Simulation summary

Within r²SCAN with HSE06 band edges, Al(Ti) in TiGe2O6 (C2/c) is found to have a ZPL of the conduction-band-to-defect transition (initial charge state 0) of 3.42 eV, a Franck-Condon shift d_FC for capture of an electron by a center of charge 0 of 1.24 eV, a mean phonon energy ħω for electron capture at q = 0 of 62 meV, a Huang–Rhys factor S (lower bound, electron capture, q = 0) of 20.0, a configuration-coordinate crossing-point barrier for electron capture by the 0 charge state of 0.96 eV and a peak photon energy emitted if electron capture by the 0 charge state is radiative of 2.18 eV.
Se(Br) in NdBi2O4Br (P4/mmm) was studied in r²SCAN with HSE06 band edges (remark: further charges may be stable), where its ZPL of the conduction-band-to-defect transition (initial charge state 0) equals 1.03 eV, its Franck-Condon shift d_FC for capture of an electron by a center of charge 0 equals 0.41 eV, its mean phonon energy ħω for electron capture at q = 0 equals 36 meV, its Huang–Rhys factor S (lower bound, electron capture, q = 0) equals 11.6, its configuration-coordinate crossing-point barrier for electron capture by the 0 charge state equals 0.23 eV and its peak photon energy emitted if electron capture by the 0 charge state is radiative equals 0.62 eV.
Within r²SCAN with HSE06 band edges, Cl(O) in scheelite-type SrWO4 is found to have a ZPL position for hole capture by a center of charge 0 of 3.97 eV, a d_FC (hole capture, initial charge state 0) of 0.79 eV, an average phonon energy ⟨ħω⟩ for hole trapping at a defect of charge 0 of 84 meV, a lower-bound Huang-Rhys factor for capture of a hole by the defect with charge 0 of 9.4, a classical nonradiative hole-trapping barrier (defect charge 0 before capture) of 3.21 eV and a free-to-bound emission peak (radiative hole capture, initial q = 0) of 3.18 eV.
Within r²SCAN with HSE06 band edges, interstitial Ag in Ag6Mo10O33 (P-1) (remark: further charges may be stable) is found to have a ZPL position for hole capture by a center of charge 0 of 2.42 eV, a d_FC (hole capture, initial charge state 0) of 0.51 eV, an average phonon energy ⟨ħω⟩ for hole trapping at a defect of charge 0 of 79 meV, a classical nonradiative hole-trapping barrier (defect charge 0 before capture) of 1.79 eV, a free-to-bound emission peak (radiative hole capture, initial q = 0) of 1.91 eV and a PL FWHM (300 K, hole capture, initial charge 0) of 0.49 eV.
Br(Te) in RhGeTe3 (R-3) was studied in r²SCAN+rVV10 with HSE06 band edges, where its ZPL of the conduction-band-to-defect transition (initial charge state 0) equals 0.36 eV, its Franck-Condon shift d_FC for capture of an electron by a center of charge 0 equals 0.15 eV, its mean phonon energy ħω for electron capture at q = 0 equals 13 meV, its Huang–Rhys factor S (lower bound, electron capture, q = 0) equals 11.6, its configuration-coordinate crossing-point barrier for electron capture by the 0 charge state equals 0.07 eV and its peak photon energy emitted if electron capture by the 0 charge state is radiative equals 0.21 eV.
C vacancy in RbC4N5 (P21/c) (site 4e at 0.45 0.74 0.65) was studied in r²SCAN with HSE06 band edges, where its ZPL of the conduction-band-to-defect transition (initial charge state +1) equals 4.04 eV, its Franck-Condon shift d_FC for capture of an electron by a center of charge +1 equals 0.84 eV, its mean phonon energy ħω for electron capture at q = +1 equals 93 meV, its configuration-coordinate crossing-point barrier for electron capture by the +1 charge state equals 3.05 eV, its peak photon energy emitted if electron capture by the +1 charge state is radiative equals 3.20 eV and its emission FWHM at 300 K for electron capture in charge state +1 equals 0.68 eV.
Sm(Zn) in ZnWO4 (P2/c) was studied in r²SCAN with HSE06 band edges (remark: further charges may be stable), where its ZPL position for hole capture by a center of charge 0 equals 3.92 eV, its d_FC (hole capture, initial charge state 0) equals 0.69 eV, its average phonon energy ⟨ħω⟩ for hole trapping at a defect of charge 0 equals 81 meV, its lower-bound Huang-Rhys factor for capture of a hole by the defect with charge 0 equals 8.5, its classical nonradiative hole-trapping barrier (defect charge 0 before capture) equals 3.78 eV and its free-to-bound emission peak (radiative hole capture, initial q = 0) equals 3.23 eV.
Within r²SCAN with HSE06 band edges, Nb(Sn) in SnNb2O6 (C2/c) (remark: further charges may be stable) is found to have a ZPL of the conduction-band-to-defect transition (initial charge state +3) of 1.35 eV, a Franck-Condon shift d_FC for capture of an electron by a center of charge +3 of 0.71 eV, a mean phonon energy ħω for electron capture at q = +3 of 55 meV, a Huang–Rhys factor S (lower bound, electron capture, q = +3) of 12.9, a configuration-coordinate crossing-point barrier for electron capture by the +3 charge state of 0.15 eV and a peak photon energy emitted if electron capture by the +3 charge state is radiative of 0.64 eV.